Formula & Space group & System & Theory & Seebeck coefficient at 600 K and an electron concentration of 10²¹ cm⁻³ with a scattering rate proportional to the density of states [uV/K] & Seebeck coefficient α with DOS-proportional scattering at a p-type doping level of 10²¹ cm⁻³ and 600 K [uV/K] \\
\hline
TiSe3 & Pmmn & temperature: 600, doping: 21 & scattering in proportion to the density of states in r2SCAN with spin-orbit coupling & -89 & 41 \\
Al1 Ba2 Nb1 O6 & P-3m1, trigonal & temperature: 600, bands: hse06, doping: 21 & Boltzmann transport with scattering in proportion to the density of states (r2SCAN's bands fitted to HSE06's, with spin-orbit coupling) & 1 & 79 \\
Cs2 Ni3 S4 & Fmmm, orthorhombic & temperature: 600, bands: hse06, doping: 21 & Boltzmann transport with scattering in proportion to the density of states (r2SCAN's bands fitted to HSE06's, with spin-orbit coupling) & -105 & 105 \\
Ag3NbS4 & P-43m & temperature: 600, bands: hse06, doping: 21 & Boltzmann transport with scattering in proportion to the density of states (r2SCAN's bands fitted to HSE06's, with spin-orbit coupling) & -83 & 88 \\